DFT results

wurtzite CdS (P63mc), interstitial Pd; DD-RSH-CAM; nearest-neighbour Pd–S distance, charge state +2 2.65 Å; nearest-neighbour Pd–S distance, charge state +1 2.40 Å; nearest-neighbour Pd–S distance, charge state 0 2.49 Å